Computed values

1. B5N2P2As (R3m): TM (remark: doubtful: it includes the strain energy of another functional's geometry) formation energy from the elements -0.1 eV atom⁻¹
2. Sc3GeTe2 (P-3m1): rMS-RPBEl formation energy from the elements -1.1 eV atom⁻¹
3. Zn4Te3O (P-43m): SevenNet-0 (machine-learned potential) formation energy from the elements -0.6 eV atom⁻¹
4. Cs2MgBrClI2 (Immm): DFT (LDA) formation energy from the elements -1.9 eV atom⁻¹
5. MgZn2O3 (P-4m2): DFT-r2SCAN formation energy from the elements -2.0 eV atom⁻¹
6. TaNb2Mo (Immm): DFT-HSE06 (remark: doubtful: it includes the strain energy of another functional's geometry) formation energy from the elements -0.1 eV atom⁻¹
7. ZnHg4Te5 (R3m): DFT (LDA) (remark: doubtful: it includes the strain energy of another functional's geometry) formation energy from the elements -0.1 eV atom⁻¹
8. MgGa2S2Te2 (C2): DFT-r2SCAN formation energy from the elements -0.8 eV atom⁻¹
9. InSb3Se3Te3 (Pm): DFT (LDA) (remark: doubtful: it includes the strain energy of another functional's geometry) formation energy from the elements -0.2 eV atom⁻¹
10. Ta3Nb2N5 (P-6m2): DFT-HSE06 (remark: doubtful: it includes the strain energy of another functional's geometry) formation energy from the elements -1.3 eV atom⁻¹
11. VTa4HfC6 (P-3m1): r2SCAN+D3(BJ)-ATM formation energy from the elements -0.8 eV atom⁻¹
12. ZrTa2PdZn2 (I4mm): PET-MAD-S 1.6 (machine-learned potential) formation energy from the elements -0.1 eV atom⁻¹